Calculated properties

Calculations on MoNbN2 (P3m1) with DFT (PBE) yield an elastic constant C33 of 711.8 GPa and an elastic constant C44 of 226.7 GPa.

Calculations on Hf3CN2 (P-3m1) with DFT (PBE) yield an elastic constant C33 of 460.8 GPa and an elastic constant C44 of 194.1 GPa.

With rVV10, we obtain for SnScGeSbSe5 (P3m1) an elastic constant C33 of 66.71 GPa, an elastic constant C44 of 25.05 GPa, a highest zone-centre vibration of the computed cell of 240.8 cm⁻¹, an energy of mixing from ScGe2SbSe5 and ScSn2SbSe5 in the P3m1 structure of 2.876 meV/atom and a Poisson's ratio (Hill average) of 0.268.

With DFT (PBEsol), we obtain for CuCoHf2Ge2 (R3m) an elastic constant C33 of 256.7 GPa, an elastic constant C44 of 80.18 GPa, a Poisson's ratio (Hill average) of 0.267, a longitudinal speed of sound in a polycrystal of 4.962 km/s, a transverse speed of sound in a polycrystal of 2.797 km/s and an elastic Debye temperature of 364.2 K.